Calculated properties

Q: What does GW (G0W0 from r²SCAN) give for orthorhombic ordered Cd0.5Hg0.5S0.5Se0.5 in Pmm2?
A: The computed bandgap energy is 0.7 eV.

Task: estimate the MS2 result for cubic HgRu2V in Fm-3m (at 10 GPa).
Answer: cell volume per atom 14 Å³/atom

Q: What does HSE06 hybrid DFT give for rhombohedral In2Sc3Y2N7 in R3m (-3% biaxial strain in the (0001) plane) (remark: without LO-TO splitting)?
A: The ω_max(Γ) is 681 cm⁻¹.

Task: estimate the DFT (PBEsol) result for trigonal Mg2Cd4STe5 in P3m1.
Answer: cell volume per atom 32 Å³/atom

Q: What does optB88-vdW give for cubic Ni4PdW in F-43m?
A: The ΔH_f is -0.1 eV per atom.

Task: estimate the HSE06 hybrid DFT result for orthorhombic ordered Sr0.5Ca0.5N6 in F222.
Answer: computed bandgap energy 4.9 eV

Task: estimate the r2SCAN meta-GGA result for hexagonal ordered Cd0.5Zn0.5Se in P6_3mc.
Answer: cell volume per atom 26 Å³/atom

Q: What does DD-RSH-CAM give for trigonal InScYN3 in P3m1 (-2.25% biaxial strain in the (10-10) plane, other dimensions held)?
A: The computed lowest direct bandgap is 3.178 eV.

Task: estimate the DFT (PBEsol) result for triclinic ordered Zn0.75Cd0.25AlAsO in P1.
Answer: hole effective mass (harmonic mean over directions) 0.636 m_e, G_VRH 28.98 GPa, Young's modulus E in the Hill approximation 77.84 GPa, maximum phonon frequency at Γ (simulation cell) 643.7 cm⁻¹, excess enthalpy over a mechanical mixture of Pca21 ZnAlAsO and Pca21 CdAlAsO 0.071 meV/atom and Poisson's ratio (Voigt–Reuss–Hill average) 0.343

Task: estimate the DFT (PBEsol) result for rhombohedral ordered SnS0.8Se0.2 in R-3m.
Answer: compression modulus 60 GPa

Task: estimate the vdW-DF2 result for PtAsO2F6 in Cmmm.
Answer: ΔH_f -1.2 eV per atom

Task: estimate the MACE-MPA-0 (machine-learned potential) result for orthorhombic FeCaOS in Cmc2_1 (remark: doubtful: it relaxed to a cell whose proportions differ from the given one's by over 8%).
Answer: elastic Debye temperature θ_D 338.8 K